Simulation summary

* Re2MoTe6 in P-6m2: optPBE-vdW volume per atom 28.3 Å^3/atom
* InGaSSe in Pmn21, -1% biaxial strain in the (001) plane: LDA (remark: doubtful: it relaxed to a cell whose proportions differ from the given one's by over 8%) volume per atom 21.7 Å^3/atom
* VPt2Se3Te3 in P3m1: PBEsol+DMFT largest long-lived d-shell local moment in the paramagnetic state 2.103 Bohr magnetons, largest instantaneous d-shell moment m_inst 2.570 Bohr magnetons
* In3Se in Imm2: HSEsol volume per atom 26.0 Å^3/atom
* Nb4AlN3 in P6_3/mmc: r²SCAN-L N(E) within ~0.4 eV of E_F 0.460 states/eV per atom
* Ru6CoNi in Pm-3: PBEsol+DMFT largest long-lived d-shell local moment in the paramagnetic state 0.568 Bohr magnetons, largest instantaneous d-shell moment m_inst 1.619 Bohr magnetons, quasiparticle mass enhancement 1.466
* nitrogen in Immm, at 4.5 GPa: vdW-DF-cx average electron effective mass 1.37 m_e
* BeAg2GeSe4 in Fmm2: r2SCAN calculated band gap E_g 0.25 eV
* A15 Zr3Au, -1% biaxial strain in the (110) plane: r2SCAN N(E) within ~0.2 eV of E_F 0.964 states/eV per atom, energy difference ΔE with respect to the unstrained lattice 2.536 meV/atom, average in-plane stress (tensile positive) -2.017 GPa
* Mg2NiCu3 in R-3m: EAM (force field) polycrystalline shear modulus in the Voigt-Reuss-Hill approximation 38.73 GPa, Young's modulus (Voigt–Reuss–Hill average) 104.3 GPa, C11 163.2 GPa, C12 84.73 GPa, C13 84.18 GPa, C33 182.9 GPa
* C6H5NO2 in P-1, at 0.5 GPa: HSE06+D3 (remark: doubtful: two programs disagree under rVV10) c-axis length 7.383 angstrom, relative change in volume ΔV/V_0 -3.610 %
* Pb4CdS4Te in I4/m: HSE06 calculated band gap E_g 1.25 eV